Computed values

tetragonal Nb2CuZn in P4/mmm, #123 by DFT-r2SCAN -> CIELAB lightness L* 76, CIELAB a* 2, b* (CIELAB color) -5, C*ab 6
Al4V2O9 in P-3c1 by r2SCAN+U -> hole eff. mass (ab plane) 4.6 mₑ, hole effective mass along [001] 8.1 mₑ
orthorhombic Y11Fe4Ga9 in Cmmm, #65 by DFT-r2SCAN -> Y 4d projected DOS at the Fermi level (states/eV per Y atom) 0.48, Fe 3d projected DOS at the Fermi level (states/eV per Fe atom) 0.63, Ga 4s projected DOS at the Fermi level (states/eV per Ga atom) 0.013, Ga 4p projected DOS at the Fermi level (states/eV per Ga atom) 0.23
hexagonal Sc6MnSb2 in P-62m, #189 by DFT-r2SCAN -> number of electrons in occupied 5p states per Sb atom 4.1, Sb 5p-band center vs. EF (occupied states) -3.45 eV
tetragonal ZrIrPdGa in I-4m2, #119 by DFT-r2SCAN -> real part of the relative permittivity at 633 nm 9.1, optical dielectric constant (imaginary part, 633 nm) 28
orthorhombic Ca3Ni3Al in Cmcm, #63 by DFT-r2SCAN -> principal EFG component Vzz at the Al site 3.29 ×10²¹ V/m², asymmetry parameter of the electric field gradient at Al 0.57, magnitude of the Al quadrupole coupling constant 11.6 MHz, highest ν_NQR(Al) 3.31 MHz
hexagonal Hf6CrSb2 in P-62m, #189 by DFT-r2SCAN -> principal EFG component Vzz at the Cr site 4.74 ×10²¹ V/m², asymmetry parameter of the electric field gradient at Cr 0.00, magnitude of the Cr quadrupole coupling constant 17.2 MHz, highest ν_NQR(Cr) 8.60 MHz, principal EFG component Vzz at the Sb site -0.54 ×10²¹ V/m², asymmetry parameter of the electric field gradient at Sb 0.00
tetragonal Zr5AuZn4 in P4/mmm, #123 by DFT-r2SCAN -> ħω_p (intraband, unscreened) 2.53 eV, minimum unscreened plasma energy over polarizations 1.64 eV, position of the lowest plasmon resonance 14.49 eV, opaque-surface solar absorptance α_sol 44 %, visible light transmittance of a 10 nm film 21 %, hyperbolic window width 0.00 eV
Sc4Se3S2 in C2/m by DFT-r2SCAN -> elastic modulus c11 107 GPa, elastic modulus c12 46.7 GPa, elastic modulus c13 33.8 GPa, elastic modulus c22 137 GPa, elastic modulus c23 28.8 GPa, elastic modulus c33 138 GPa
Li3PmTm2Te6 in C2/m by DFT-HSE06 (remark: 4f levels left out) -> computed smallest direct gap 2.21 eV, computed band gap including spin-orbit coupling 1.25 eV, computed smallest direct gap including spin–orbit coupling (SOC) 2.09 eV
trigonal La3CuAl2O9 in P-3m1, #164 by DFT-r2SCAN -> modulus of elasticity in shear 129 GPa, elastic modulus (E) 319 GPa, lateral contraction ratio ν 0.24, density 6.78 g/cm³, B 203 GPa, universal anisotropy index (5G_V/GR + KV/KR − 6) 0.04
monoclinic C8H6CdClN3O3S in P2_1, #4 by r2SCAN+rVV10 -> bulk modulus K 27 GPa
LaY7O12 in C2/c by DFT-HSE06 -> computed VBM–CBM gap 5.57 eV
Hf2Ti4Ge3C3 in C2/c by DFT-r2SCAN -> Hf 5d projected DOS at the Fermi level (states/eV per Hf atom) 0.47, Ti 3d projected DOS at the Fermi level (states/eV per Ti atom) 0.71, Ge 4s projected DOS at the Fermi level (states/eV per Ge atom) 0.019, Ge 4p projected DOS at the Fermi level (states/eV per Ge atom) 0.21, C 2p projected DOS at the Fermi level (states/eV per C atom) 0.049
orthorhombic YFe6Zn6 in Immm, #71 by DFT-r2SCAN -> avg. Bader vol. (Y) 14.9 Å3, avg. Bader vol. (Fe) 13.6 Å3, avg. Bader vol. (Zn) 14.8 Å3
hexagonal ScAuGe in P6_3mc, #186 by DFT-r2SCAN -> modulus of elasticity in shear 50.7 GPa, elastic modulus (E) 132 GPa, lateral contraction ratio ν 0.30, density 9.33 g/cm³, B 110 GPa, universal anisotropy index (5G_V/GR + KV/KR − 6) 0.36
ZrSnTe in I4/mmm by DFT-r2SCAN -> CIELAB lightness L* 76, CIELAB a* 3, b* (CIELAB color) 2, C*ab 3
triclinic CrSi4P4 in P1, #1 by DFT-r2SCAN -> avg. Bader vol. (Cr) 11.3 Å3, avg. Bader vol. (Si) 12.0 Å3, avg. Bader vol. (P) 23.7 Å3
rhombohedral Ag4CdCl8 in R-3, #148 by r2SCAN+rVV10 -> magnetic moment per atom 0.15 μ_B/atom
cubic Sc4NiAl12 in Im-3m, #229 by DFT-r2SCAN -> avg. Bader vol. (Sc) 11.8 Å3, avg. Bader vol. (Ni) 27.8 Å3, avg. Bader vol. (Al) 17.5 Å3
V2Au3 in P4/nmm by DFT-r2SCAN -> unscreened plasma frequency 2.64 eV, root-mean-square Fermi velocity 3.04 ×10⁵ m/s, electrical resistivity times electron MFP 24.0 ×10⁻¹⁶ Ω m², minimum unscreened plasma frequency 0.53 eV, largest intraband plasma frequency 3.21 eV, ρ0λ along the best axis 16.3 ×10⁻¹⁶ Ω m²
trigonal Ta2VTe2Se4 in P3m1, #156 by r2SCAN+rVV10 -> dNN(Ta–Se) 2.61 Å, dNN(V–Te) 2.68 Å
monoclinic YTeO4F in C2/m, #12 by DFT-r2SCAN -> heat of formation -2.28 eV per atom
monoclinic Y8CuAg2 in C2/m, #12 by DFT-r2SCAN -> D(EF) 0.91 per eV per atom